DFT results

[GGA-PBEsol] perovskite BaHfS₃(001) surface, 3.5 Å thick layer: electron affinity = 4.08 eV
[optB88-vdW] BaPd5 in P6/mmm: D(E) averaged from about 0.4 eV below to about 0.4 eV above EF = 0.882 states/eV per atom
[HISS] CaMn₄Al₈ intermetallic in I4/mmm, neutral Al-on-Mn antisite (AlMn), 26-atom simulation cell (remark: not the ground state; doubtful): D(E) averaged from about 0.4 eV below to about 0.4 eV above EF = 0.288 states/eV per atom
[GGA-PBEsol] Ta₃Cu₂Al₃ intermetallic in P3m1: formation energy from the elements = -0.01 eV per atom
[SevenNet-l3i5 (machine-learned potential)] LaCo₂Ga₅ intermetallic in Immm, (010) surface, 6.8 Å thick layer: surface energy per unit area = 1.03 J m-2
[GGA-PBEsol] I2 O4 Pb3 Te1(010) surface in Amm2, 8.6 Å thick layer: calculated Eg^dir = 1.212 eV
[optB88-vdW] ordered PtS₀.₂Se₀.₈Te in P3m1, neutral Cu interstitial (Cuᵢ), 45-atom supercell, referenced to the pure elements (remark: doubtful: it includes the strain energy of another functional's geometry): defect formation energy = 1.07 eV
[r²SCAN] GdCuO₂ (gadolinium copper oxide), (112̄0) thin film, thickness: approx. 7 Å, indexing: ordered cell: net magnetization = 1.75 μ_B/atom
[PET-OMat-S+D3(BJ) (machine-learned potential)] ordered Ba₁.₅Sr₀.₅ZrS₂Te₂ in Amm2: formation energy from the elements = -1.77 eV per atom
[r²SCAN] YZr₂Ni₉ intermetallic in R3̄m: mean atomic volume = 13.4 Å³/atom
[GGA-PBEsol] MnWO₄ (manganese tungsten oxide) in P2/c, neutral O vacancy defect (VO) (next to 1 Mn and 2 W), 24-atom supercell, referenced to the pure elements: defect formation energy = 5.17 eV
[DFT-LDA] YCu₄AlGa intermetallic in I4̄m2: D(E) averaged from about 0.4 eV below to about 0.4 eV above EF = 0.347 states/eV per atom
[HSE] Ti₃Ga intermetallic in Pm3̄n, neutral H interstitial (Hᵢ), Ga-rich case, periodic cell with 32 atoms (remark: doubtful: it includes the strain energy of another functional's geometry): defect formation energy = -0.55 eV
[optB88-vdW] Au₂GaTe₃ (gold gallium telluride) in Cc, I-for-Te substitution (ITe) (site 3 of 3), 1 in every 18 substituted (remark: doubtful: it includes the strain energy of another functional's geometry): ΔE_sub = -0.65 eV
[r²SCAN] tetragonal zircon BiVO₄, In-for-Bi substitution (In_{Bi}), 1 in every 8 substituted: calculated largest eigenvalue gap in the neighborhood of the Fermi level = 2.858 eV, calculated E_gap (HOMO-LUMO) = 2.858 eV
[r²SCAN] H1 Li2 P1 Sr1 in Cmcm: electron effective mass m* = 0.85 mₑ
[r²SCAN] TiAg2Cu3Al4 in Cm, (010) surface, 8.3 Å film: D(E) averaged from about 0.2 eV below to about 0.2 eV above EF = 0.447 states/eV per atom
[GGA-PBEsol] PtPdNi₂ intermetallic in R3̄m, (112̄0) surface, 6.7 Å thick layer: D(E) averaged from about 0.2 eV below to about 0.2 eV above EF = 1.574 states/eV per atom, spin polarisation of the electronic states near the Fermi level = -64.26 %, maximum local spin moment = 0.889 μ_B
[BEEF-vdW] Mg₆CrNiO₈ (magnesium chromium nickel oxide) in P4/mmm: D(E) averaged from about 0.4 eV below to about 0.4 eV above EF = 0.132 states/eV per atom, spin polarisation of the electronic states near the Fermi level = -29.72 %, maximum local spin moment = 3.326 μ_B
[HSE] YAgSnTe3 in P21/m, (110) surface, 7.6 Å film: calculated band gap = 1.56 eV
[r²SCAN+D3(BJ)-ATM] Sc₅Ru₄In intermetallic in P4/mmm, (110) surface, 4.5 Å thick layer: work function φ = 3.49 eV
[GW (G₀W₀@r²SCAN)] alpha-cristobalite BeF₂ in P4₁2₁2: calculated Eg^dir = 12.94 eV
[N12] Pd₈CuIn₂ intermetallic in C2/m, (100) surface, 20.0 Å thick layer (remark: doubtful: it includes the strain energy of another functional's geometry): surface energy per unit area = 1.46 J m-2
[GGA-PBEsol] MgGeAs2 in I-42d, Pt substituting for Mg, 1 in 8: calculated E_gap (HOMO-LUMO) = 0.000 eV
[MACE-MPA-0 (machine-learned potential)] V2Sn in I4/mmm, (101) surface, 9.1 Å film: surface energy per unit area = 1.66 J m-2
[MVS] Fe₂Nb₂O₇ (iron niobium oxide) in C2/m, (010) surface, 8.1 Å thick layer: maximum local spin moment = 3.639 μ_B
[HSE] Ga6N2P3As in P3m1, Si substituting for As, 1 in 4: calculated E_gap (HOMO-LUMO) = 0.000 eV
[GGA-PBEsol] Sc2AsSb in P63/mmc, neutral Li interstitial, 32-atom cell, from the pure elements: defect formation energy = -0.30 eV
[PET-MAD-S 1.6 (machine-learned potential)] RbTl₂F₇ (rubidium thallium fluoride) in Cmmm, (100) surface, 3.4 Å thick layer: surface energy per unit area = 0.47 J m-2
[GW (G₀W₀@r²SCAN)] B1 Ba1 F5 in Pmn2₁, Ge-for-B substitution (GeB), 1 in every 4 substituted (remark: doubtful): calculated largest eigenvalue gap in the neighborhood of the Fermi level = 4.970 eV
[DSH] Pb3HfZr2O9 in P3m1, Sr substituting for Pb (site 3 of 3), 1 in 9: calculated largest eigenvalue gap in the neighborhood of the Fermi level = 4.938 eV, calculated E_gap (HOMO-LUMO) = 4.938 eV
[vdW-DF-C09] BaSbO3 in R-3: formation energy from the elements = -2.33 eV per atom